{"compound": "amorphous Ga2O3", "system": "O atom (bonded to 3 Ga; 3.14 Å from the defect) at an O vacancy holding two H (charge 0; as two H on metals; the missing O was bonded to 3 Ga; nearest metals Ga at 1.7 Å, Ga at 2.1 Å, Ga at 2.9 Å, Ga at 3.2 Å and Ga at 3.5 Å)", "method": "HSE06 on r2SCAN geometries", "remark": "such values missed their lab check; a learned potential made the glass", "quadrupole coupling C_Q of ¹⁷O [MHz]": -5.14}
{"compound": "unsupported (101) nanosheet comprising 6 cationic layers of t-HfO₂ (P42/nmc)", "system": "indexed on a 3.6 × 3.6 × 5.2 Å cell, with 2 H2O taken up on each face, doped with 1 Ti for Hf per 45 Å² cell, dopants in the middle layers", "method": "r2SCAN+rVV10", "remark": "not checked against measurements; sensitive to the arrangement of H", "mean change on doping in the bond vectors of cation layer 1 (counted from the face with the higher vacuum level before doping) [Å]": 0.04, "mean change on doping in the bond vectors of cation layer 2 (counted from the face with the higher vacuum level before doping) [Å]": 0.08, "mean change on doping in the bond vectors of cation layer 3 (counted from the face with the higher vacuum level before doping) [Å]": 0.13, "mean change on doping in the bond vectors of cation layer 4 (counted from the face with the higher vacuum level before doping) [Å]": 0.17, "mean change on doping in the bond vectors of cation layer 5 (counted from the face with the higher vacuum level before doping) [Å]": 0.11, "mean change on doping in the bond vectors of cation layer 6 (counted from the face with the higher vacuum level before doping) [Å]": 0.05}
{"compound": "isolated slab of 8 cation layers cleaved from bulk Fm-3m fluorite CeO₂ parallel to (110)", "system": "1 × 3 O removed and 1 × 2 N added per 42 Å² of each surface", "method": "HSE06 on r2SCAN+rVV10 geometries", "remark": "this method missed its lab check; the k-mesh can miss a band edge", "ionisation energy (from the bulk band edge, mean of both faces) [eV]": 5.38}
{"compound": "amorphous InGaZnO4 with 6.9 OH per nm²", "system": "band of the C-N stretch of NH bonded to C and Si (mixed with the rock of CH3 bonded to C; Si-N stretch of NH bonded to C and Si; one mode per cell) at the reacting site before the step O-H* + O-SiH2(NHtBu)* → (O)2SiH2* + tBuNH2 (earlier: SiH2(NHtBu)2 binds at O-H and loses NHtBu as tBuNH2), 1.2 nm² cell", "method": "rev-vdW-DF2", "remark": "not checked against measurements; one small patch, and a learned potential made the glass", "infrared intensity (per cell, field normal to the surface) [km/mol]": 3.8}
{"compound": "breaking of the Mo-O bond in a cluster model of MoO₃, MoO₂(OH)-OMoO₂OH, on reaction with H₃PO₄ in the aqueous phase", "system": "2 additional explicit waters, etchant concentration 1 mol L⁻¹, via initial coordination of the entering ligand to the metal, not the lowest route located", "method": "ωB97M-V/C-PCM//B3LYP-D4", "remark": "this method missed its lab check; the metal has fewer neighbors than in many solids, so may react far more easily than its film; the metal may hold too few waters; ωB97M-V's barriers on metals are below measured ones; forms with a further bridge, which can be much lower, were left out", "Gibbs energy barrier at 25 °C (largest rise from the reactants or any minimum reached first) [kJ/mol]": 69.4}
{"compound": "rhombohedral bismuth triselenide", "system": "interstitial Ni atom", "method": "DFT-HSE06", "remark": "a lower state may be missing; this method missed its lab check on levels", "zero phonon line (hole capture at charge +1) [eV]": 0.64}
{"compound": "bare RuAl(110)", "system": "C atom (bonded to 2 C, and to Ru of the surface) of intact adsorbed dicobalt hexacarbonyl tert-butylacetylene, coverage 1.00 per nm²", "method": "RPBE ΔSCF on r2SCAN+rVV10 geometries", "remark": "not checked against measurements; partly dissociated, with a bond stretched by over 18%; at best metastable, as a reacted form is lower", "core-level C 1s binding-energy shift (relative to C bonded to 2 C and 2 Co in gaseous CCTBA, after adding the adsorbate-free surface's work function) [eV]": -1.91}
{"compound": "In_W in a-Ni₅₅W₄₅", "system": "arithmetic mean over sites", "method": "PBEsol on r2SCAN geometries", "remark": "not checked against measurements; a learned potential made the glass; only 1 site gave a value", "substitution energy (against bulk In and bulk W) [eV]": 0.84}
{"compound": "amorphous mixed oxide of indium, gallium and zinc in the atomic proportions 2:3:1", "system": "O atom (bonded to 2 In and 2 Zn; 3.52 Å from the defect) at interstitial H (charge +1; as a hydroxyl; nearest metals Ga at 2.6 Å, Ga at 2.6 Å, In at 2.7 Å, Zn at 2.8 Å and Ga at 2.8 Å)", "method": "DFT-r2SCAN", "remark": "such values missed their lab check; a learned potential made the glass; includes a lasting rearrangement of the glass", "quadrupole coupling C_Q of ¹⁷O [MHz]": -1.82, "field-gradient asymmetry η": 0.67}
{"compound": "H-terminated Ge(001)-(2×1) except at the reaction site", "system": "reaction SbH3(g) → SbH2* + H* (dissociative adsorption; SbH2 goes to the Sn atom and H to the Ge atom) at the two atoms of one dimer (bare Ge and bare Sn), A = 2.56 nm² per surface cell", "method": "HSE06-D3(BJ)//r2SCAN+rVV10 with a ωB97M-V cluster correction", "remark": "r2SCAN+rVV10 missed its lab check on barriers; one fragment hasn't reached its own site", "activation barrier (from the adsorbed state) [eV]": 0.66, "transition-state energy (relative to the separated reactants) [eV]": -0.25}
{"compound": "adsorbate-free Cu (111) facet", "system": "C atom (bonded to 3 H and Si; one of 3 alike) of intact adsorbed trimethyl(pyrrolidino)silane, adsorption density 0.67 nm⁻²", "method": "r2SCAN+rVV10", "shortest bond length C-H [Å]": 1.09, "longest bond length C-H [Å]": 1.10, "bond length C-Si [Å]": 1.86, "height above the adsorbate-free surface's top heavy atom [Å]": 3.1}
{"compound": "rhenium (Re)", "space_group": "P6₃/mmc", "system": "vacancy-mediated Sb diffusion, occupying the Re lattice site, associated with a missing Re atom", "method": "DFT-r2SCAN", "Bader charge of Sb (at the transition state) [e]": 0.08, "magnetic moment of Sb (at the transition state) [μB]": 0, "relaxation volume (at the transition state) [Å³]": 2.0, "shortest Sb-Re distance (at the transition state) [Å]": 2.75}